the third transition state in the aqueous cleavage of the Si-N bond of Si(NHSiH3)2(OH)-NHSiH3 (a cluster model of silicon nitride) by water (helped by F⁻) (3 further explicit waters, etchant at 1 mol/L, associative path; at this point: Si-N breaks) was studied in ωB97M-V/SMD//B3LYP-D4, where its Wiberg bond index of the Si–N bond to the leaving group equals 0.21, its intrinsic atomic orbital partial charge on the central silicon atom equals 1.78 e and its partial charge on the leaving nitrogen from intrinsic atomic orbital analysis equals -0.98 e.
Within ωB97M-V/SMD//B3LYP-D4, the fifth transition state in the aqueous cleavage of the Si-N bond of Si(NH2)2(OH)-NHSiH3 (a cluster model of silicon nitride) by water (helped by H2SO4) (3 further explicit waters, etchant at 1 mol/L, its parts already together, associative path; at this point: Si-N breaks) is found to have a Wiberg bond index of the Si–N bond to the leaving group of 0.04, an intrinsic atomic orbital partial charge on the central silicon atom of 1.88 e and a partial charge on the leaving nitrogen from intrinsic atomic orbital analysis of -1.02 e.
the fifth transition state in the aqueous cleavage of the Si-N bond of Si(NH2)2F-NHSiH3 (a cluster model of silicon nitride) by HF2⁻ (2 further explicit waters, etchant at 1 mol/L, associative path; at this point: H transfer) was studied in ωB97M-V/SMD//B3LYP-D4, where its Wiberg bond index of the Si–N bond to the leaving group equals 0.39, its intrinsic atomic orbital partial charge on the central silicon atom equals 1.86 e and its partial charge on the leaving nitrogen from intrinsic atomic orbital analysis equals -0.93 e.
the third transition state in the aqueous cleavage of the Si-N bond of Si(NH2)3-NHSi(NH2)3 (a cluster model of silicon nitride) by F⁻ (3 further explicit waters, etchant at 1 mol/L, associative path; at this point: Si-N breaks) was studied in ωB97M-V/SMD//B3LYP-D4, where its Wiberg bond index of the Si–N bond to the leaving group equals 0.11, its intrinsic atomic orbital partial charge on the central silicon atom equals 1.83 e and its partial charge on the leaving nitrogen from intrinsic atomic orbital analysis equals -1.03 e.
Within ωB97M-V/SMD//B3LYP-D4, the intermediate in the aqueous cleavage of the Si-N bond of Si(OSi(OH)3)(OH)2-NHSiH3 (a cluster model of nitride with silica on it) by HF with H3O⁺ (3 further explicit waters, etchant at 1 mol/L, its parts already together, associative path; at this point: adduct) is found to have a Wiberg bond index of the Si–N bond to the leaving group of 0.43, an intrinsic atomic orbital partial charge on the central silicon atom of 1.91 e, a partial charge on the leaving nitrogen from intrinsic atomic orbital analysis of -0.94 e and a Si–F Wiberg index for the newly created bond of 0.50.
Within ωB97M-V/SMD//B3LYP-D4, the third transition state for Si–N bond cleavage by aqueous H3PO4 in the silicon nitride cluster model Si(NH2)3-N(SiH3)2 (3 further explicit waters, etchant at 1 mol/L, associative path; at this point: 2 H transfers) is found to have a Wiberg bond index of the Si–N bond to the leaving group of 0.74, an intrinsic atomic orbital partial charge on the central silicon atom of 1.75 e and a partial charge on the leaving nitrogen from intrinsic atomic orbital analysis of -1.33 e.
the first transition state for Si–N bond cleavage in Si(NH2)3-N(CH3)2 (SiCN cluster model) by H3PO4 in water (3 further explicit waters, etchant at 1 mol/L, associative path; at this point: Si-O forms and H transfer) was studied in ωB97M-V/SMD//B3LYP-D4, where its Wiberg bond index of the Si–N bond to the leaving group equals 0.51, its intrinsic atomic orbital partial charge on the central silicon atom equals 1.73 e, its partial charge on the leaving nitrogen from intrinsic atomic orbital analysis equals -0.48 e and its WBI of the forming Si–O bond equals 0.14.
the second transition state in the aqueous cleavage of the Si-N bond of Si(NH2)3-NHSiH3 (a cluster model of silicon nitride) by HO2⁻ (keeping its O-O bond) (3 further explicit waters, etchant at 1 mol/L, associative path; at this point: H transfer) was studied in ωB97M-V/SMD//B3LYP-D4, where its Wiberg bond index of the Si–N bond to the leaving group equals 0.44, its intrinsic atomic orbital partial charge on the central silicon atom equals 1.68 e and its partial charge on the leaving nitrogen from intrinsic atomic orbital analysis equals -1.06 e.
the first transition state in the aqueous cleavage of the Si-N bond of Si(OH)-NH at a corner of the cage Si4(NH)6, whose other corners bear H (a cluster model of silicon nitride) by H3PO4 (3 further explicit waters, etchant at 1 mol/L, associative path; at this point: Si-O forms) was studied in ωB97M-V/SMD//B3LYP-D4, where its Wiberg bond index of the Si–N bond to the leaving group equals 0.52, its intrinsic atomic orbital partial charge on the central silicon atom equals 1.77 e, its partial charge on the leaving nitrogen from intrinsic atomic orbital analysis equals -0.95 e and its WBI of the forming Si–O bond equals 0.15.
the eighth transition state in the aqueous cleavage of the Si-N bond of Si(NH2)2F-NHSiH3 (a cluster model of silicon nitride) by water (helped by H2PO4⁻) (3 further explicit waters, etchant at 1 mol/L, associative path; at this point: Si-N breaks) was studied in ωB97M-V/SMD//B3LYP-D4, where its Wiberg bond index of the Si–N bond to the leaving group equals 0.11, its intrinsic atomic orbital partial charge on the central silicon atom equals 1.86 e and its partial charge on the leaving nitrogen from intrinsic atomic orbital analysis equals -1.01 e.
Within ωB97M-V/SMD//B3LYP-D4, the first intermediate in the aqueous cleavage of the Si-N bond of Si(NH2)3-NHSiF3 (a cluster model of silicon nitride) by water (3 further explicit waters, in pure water, associative path; at this point: adduct) is found to have a Wiberg bond index of the Si–N bond to the leaving group of 0.66, an intrinsic atomic orbital partial charge on the central silicon atom of 1.72 e, a partial charge on the leaving nitrogen from intrinsic atomic orbital analysis of -1.26 e and a Si–O Wiberg index for the newly created bond of 0.34.
the first transition state in the aqueous cleavage of the Si-N bond of SiF3-N(SiH3)2 (a cluster model of silicon nitride) by HF with acetic acid (3 further explicit waters, etchant at 1 mol/L, its parts already together, associative path; at this point: Si-F forms and H transfer) was studied in ωB97M-V/SMD//B3LYP-D4, where its Wiberg bond index of the Si–N bond to the leaving group equals 0.81, its intrinsic atomic orbital partial charge on the central silicon atom equals 2.03 e, its partial charge on the leaving nitrogen from intrinsic atomic orbital analysis equals -1.34 e and its WBI of the forming Si–F bond equals 0.13.
Si(CH3)3-NHSiH3 in an aqueous medium (pre-attack state, target bond denoted by the dash) was studied in ωB97M-V/SMD//B3LYP-D4, where its Wiberg bond index of the Si–N bond to the leaving group equals 0.78, its intrinsic atomic orbital partial charge on the central silicon atom equals 1.53 e, its partial charge on the leaving nitrogen from intrinsic atomic orbital analysis equals -1.18 e, its HOMO level equals -9.234 eV and its LUMO energy level (E_LUMO, potentially a diffuse state) equals 1.017 eV.
Within ωB97M-V/SMD//B3LYP-D4, the first intermediate (INT1) in the aqueous reaction of HCl with SiF3-N(SiH3)2 (silicon nitride cluster model, Si-N scission) (3 further explicit waters, etchant at 1 mol/L, its parts already together, associative path; at this point: adduct) is found to have a Wiberg bond index of the Si–N bond to the leaving group of 0.75, an intrinsic atomic orbital partial charge on the central silicon atom of 1.98 e, a partial charge on the leaving nitrogen from intrinsic atomic orbital analysis of -1.33 e and a Si–O Wiberg index for the newly created bond of 0.52.
Within ωB97M-V/SMD//B3LYP-D4, the third transition state in the aqueous cleavage of the Si-N bond of Si(OH)3-NHSiH3 (a cluster model of silicon nitride) by water (helped by ethylenediamine) (3 further explicit waters, etchant at 1 mol/L, associative path; at this point: Si-N breaks) is found to have a Wiberg bond index of the Si–N bond to the leaving group of 0.21, an intrinsic atomic orbital partial charge on the central silicon atom of 1.87 e and a partial charge on the leaving nitrogen from intrinsic atomic orbital analysis of -0.96 e.
Within ωB97M-V/SMD//B3LYP-D4, the third transition state in the aqueous cleavage of the Si-N bond of Si(NH2)2F-NHSiH3 (a cluster model of silicon nitride) by HF with H3O⁺ (3 further explicit waters, etchant at 1 mol/L, its parts already together, associative path; at this point: H transfer) is found to have a Wiberg bond index of the Si–N bond to the leaving group of 0.64, an intrinsic atomic orbital partial charge on the central silicon atom of 1.85 e and a partial charge on the leaving nitrogen from intrinsic atomic orbital analysis of -1.18 e.
Within ωB97M-V/SMD//B3LYP-D4, the third intermediate in the aqueous cleavage of the Si-N bond of Si(NH2)2F-NHSiH3 (a cluster model of silicon nitride) by NH2OH (by its O) (3 further explicit waters, etchant at 1 mol/L, associative path; at this point: adduct) is found to have a Wiberg bond index of the Si–N bond to the leaving group of 0.76, an intrinsic atomic orbital partial charge on the central silicon atom of 1.80 e, a partial charge on the leaving nitrogen from intrinsic atomic orbital analysis of -1.19 e and a Si–O Wiberg index for the newly created bond of 0.70.
Within ωB97M-V/SMD//B3LYP-D4, the third transition state in the aqueous cleavage of the Si-N bond of Si(NHSiH3)(OSiH3)(OH)-NHSiH3 (a cluster model of silicon oxynitride) by HF2⁻ (3 further explicit waters, etchant at 1 mol/L, associative path; at this point: Si-N breaks) is found to have a Wiberg bond index of the Si–N bond to the leaving group of 0.17, an intrinsic atomic orbital partial charge on the central silicon atom of 1.88 e and a partial charge on the leaving nitrogen from intrinsic atomic orbital analysis of -0.99 e.
Within ωB97M-V/SMD//B3LYP-D4, the first transition state in the aqueous cleavage of the Si-N bond of Si(OH)3-NHSiH3 (a cluster model of silicon nitride) by NH2OH (by its O) (3 further explicit waters, etchant at 1 mol/L, associative path; at this point: Si-O forms) is found to have a Wiberg bond index of the Si–N bond to the leaving group of 0.47, an intrinsic atomic orbital partial charge on the central silicon atom of 1.81 e, a partial charge on the leaving nitrogen from intrinsic atomic orbital analysis of -0.95 e and a WBI of the forming Si–O bond of 0.22.
the fifth intermediate in the aqueous cleavage of the Si-N bond of SiF2-NH in the ring SiF2NH(SiH2NH)2 (a cluster model of silicon nitride) by acid hydrolysis with H3O⁺ (3 further explicit waters, etchant at 1 mol/L, associative path; at this point: adduct) was studied in ωB97M-V/SMD//B3LYP-D4, where its Wiberg bond index of the Si–N bond to the leaving group equals 0.43, its intrinsic atomic orbital partial charge on the central silicon atom equals 1.94 e, its partial charge on the leaving nitrogen from intrinsic atomic orbital analysis equals -0.95 e and its Si–O Wiberg index for the newly created bond equals 0.82.
the third transition state in the aqueous cleavage of the Si-N bond of SiF3-N(SiH3)2 (a cluster model of silicon nitride) by two HF (3 further explicit waters, etchant at 1 mol/L, its parts already together, associative path; at this point: Si-O forms) was studied in ωB97M-V/SMD//B3LYP-D4, where its Wiberg bond index of the Si–N bond to the leaving group equals 0.46, its intrinsic atomic orbital partial charge on the central silicon atom equals 2.04 e, its partial charge on the leaving nitrogen from intrinsic atomic orbital analysis equals -1.11 e and its WBI of the forming Si–O bond equals 0.05.
Within ωB97M-V/SMD//B3LYP-D4, the third intermediate in the aqueous cleavage of the Si-N bond of Si(NH2)2(OH)-NHSiH3 (a cluster model of silicon nitride) by water (helped by F⁻) (3 further explicit waters, etchant at 1 mol/L, associative path; at this point: adduct) is found to have a Wiberg bond index of the Si–N bond to the leaving group of 0.44, an intrinsic atomic orbital partial charge on the central silicon atom of 1.77 e and a partial charge on the leaving nitrogen from intrinsic atomic orbital analysis of -0.97 e.
Within ωB97M-V/SMD//B3LYP-D4, the second transition state for cleavage of the Si–N bond in the SiCN cluster model Si(CH3)3-NHSiH3 by HF2⁻ in water (3 further explicit waters, etchant at 1 mol/L, associative path; at this point: Si-N breaks) is found to have a Wiberg bond index of the Si–N bond to the leaving group of 0.20, an intrinsic atomic orbital partial charge on the central silicon atom of 1.54 e and a partial charge on the leaving nitrogen from intrinsic atomic orbital analysis of -1.00 e.
Within ωB97M-V/SMD//B3LYP-D4, the sixth intermediate in the aqueous cleavage of the Si-N bond of Si(NH2)2(OH)-NHSiH3 (a cluster model of silicon nitride) by water (helped by H2PO4⁻) (3 further explicit waters, etchant at 1 mol/L, associative path; at this point: adduct) is found to have a Wiberg bond index of the Si–N bond to the leaving group of 0.74, an intrinsic atomic orbital partial charge on the central silicon atom of 1.75 e and a partial charge on the leaving nitrogen from intrinsic atomic orbital analysis of -1.18 e.